Computed values

We ran r2SCAN+rVV10 on the reaction Hf(NEtMe)4 → HfC12H32N4(H)* (in which the surface's O-H bond parts, with what it took from the surface in brackets; Hf(NEtMe)4 = tetrakis(ethylmethylamido)hafnium) at a full inhibitor layer of (dimethylamino)trimethylsilane (bound by SiMe3(NMe2) + H* → SiC3H9* + C2H7N; 2.5 per nm²), less one molecule per cell, on amorphous HfO₂ with 6.7 OH/nm² (1.19 nm² cell) (remark: one patch of a glass that a learned potential made) and found that its r‡(N–H) for the reacting atoms is 1.29 Å, its r‡(O–H) for the reacting atoms is 1.22 Å and its r‡(Hf–O) for the reacting atoms is 4.63 Å.

When the reaction ScCp2Cl(g) + 4 Al(CH3)3(g) → Al3Sc(s) + AlCl(g) + 22/5 CpH(g) + 49/5 H2(g) is calculated with optB88-vdW//rev-vdW-DF2 (remark: this method missed its lab check, putting depositions too far uphill), the ΔE_rxn (electronic) is 9.78 eV, the reaction free energy at 200 °C with each gas at 1 bar is 3.61 eV, the reaction free energy at 300 °C with each gas at 1 bar is 2.65 eV and the reaction free energy at 400 °C with each gas at 1 bar is 1.69 eV.

We ran optB88-vdW//r2SCAN+rVV10 on the reaction O-H* + MoO2Cl2 → O-MoO2Cl* + HCl at a full inhibitor layer of bis(dimethylamino)dimethylsilane (bound by SiMe2(NMe2)2 + H* → SiC4H12N* + C2H7N; 2.3 per nm²), less one molecule per cell, on hydroxylated m-ZrO₂(-111) with 4.5 bridging OH/nm² (1.33 nm² cell) (remark: not checked against measurements) and found that its energy of the adsorbed products relative to the separated reactants is -2.35 eV and its reaction energy between isolated reactants and isolated products is -1.92 eV.

When the gas-phase reaction Cu(OtBu) → Cu + OtBu is calculated with PBE0-D3(BJ), the initial-state Cu-O bond length for the ligand that is lost is 1.772 Å, the total Wiberg-Mayer bond order to the dissociating ligand is 0.68, the compliance-based force constant of the bond that breaks is 282 N/m, the q_Bader(leaving ligand) in the reactant is -0.56 e and the electronic dissociation energy with fragments kept at their geometries in the reactant is 244 kJ mol⁻¹.

We ran harmonic transition-state theory on RPBE//rev-vdW-DF2 on Ru(PF₃)₅* dissociation into Ru(PF₃)₄* and PF₃* on N-precovered Ru(0001) (3.8 N/nm²) (1.59 nm² cell) (remark: the barrier may be too high, as the path starts above the reactants' lowest state; further bonds break past the saddle) and found that its log10 of the unblocked reaction probability per gas-surface encounter at 300 °C (no blocking by the layer) is -32.9.

We ran DFT-r2SCAN on the point defect B_Zr in hafnium zirconate (HfZrO₄) in P-1, No. 2 (an ordered alloy) and found that its shortest B–O separation, defect charge +3 is 1.40 Å, its boron displacement from the lattice site in the +3 charge state is 1.29 Å, its shortest B–O separation, defect charge 0 is 1.37 Å, its boron displacement from the lattice site in the 0 charge state is 1.29 Å, its shortest B–O separation, defect charge -1 is 1.37 Å and its boron displacement from the lattice site in the -1 charge state is 1.27 Å.

We ran r2SCAN+rVV10//rev-vdW-DF2 on Al(N(CH3)3) adsorbed on Rh(111) precovered with 11.9 AlF per nm² (1.01 nm² cell) (remark: the same calculation in rev-vdW-DF2 missed its lab check on clean surfaces; the layer rearranges into a higher form than its reference, and a lower one may exist; the search may have missed a lower arrangement of the layer; the slab's lower magnetic state isn't used) and found that its formation energy ΔEf with respect to solid aluminum and gaseous CH₄, NH₃ and H₂ is 3.39 eV and its E_ads − E_ads(clean surface), positive if weaker is 3.39 eV.

When the formation of the loosely bound complex NBr₂⁻ and a free H atom by DEA to NHBr₂ in the gas phase is calculated with PBE0-D3(BJ)//ωB97X-D3(BJ) (remark: not checked against measurements), the thermochemical threshold at 0 K is 1.05 eV.

When a shorted capacitor of polar (Pca21) Hf0.5Zr0.5O2 (001) between Mo(110) electrodes (8 cation planes thick, ordered alloy, at -2% biaxial strain, bcc Mo strained to fit the film, abrupt single-domain model, polarization counted from cubic fluorite) is calculated with LDA on r2SCAN+rVV10 geometries (remark: the same calculation in HSE06 missed its lab check), the electron injection barrier at the electrode from which the polarization points away is 1.53 eV, the electron injection barrier at the electrode to which the polarization points is 1.60 eV, the Φp (P pointing away from the interface) is 2.45 eV and the φBp at the interface where P points from the film into the electrode is 2.38 eV.

When an O atom (bonded to 3 In and 1 Ga; 2.47 Å from the defect) at interstitial H (charge -1; as H on metal; nearest metals In at 1.9 Å, Zn at 1.9 Å, In at 2.3 Å, Ga at 3.1 Å and In at 3.3 Å) in low-density non-crystalline InGaZnO₄ (mass density 4.75 g/cm³) is calculated with LAK on r2SCAN geometries (remark: such values missed their lab check; a learned potential made the glass; usually not the lowest form at this charge; includes a lasting rearrangement of the glass), the oxygen-17 quadrupolar coupling C_Q is -2.75 MHz.

We ran DFT-PBEsol on HfRh₃ in Pm-3m, No. 221 (remark: not checked against measurements) and found that its Fermi surface area (both spin channels included) is 43.1 Å⁻², its average carrier speed at the Fermi level is 5.38 ×10⁵ m/s and its g(EF), electronic density of states per atom at the Fermi level is 0.880 states/(eV atom).

When Mg₂Rh₅GeB₂ in P4/mbm, No. 127 (r2SCAN structure) is calculated with r2SCAN with spin–orbit coupling, the ρλ along the a axis at constant λ is 36.9 ×10⁻¹⁶ Ω m², the (ρ₀λ)_c, constant mean free path is 22.3 ×10⁻¹⁶ Ω m² and the ratio λ/⟨σ⟩ of mean free path to direction-averaged conductivity (constant λ) is 30.3 ×10⁻¹⁶ Ω m².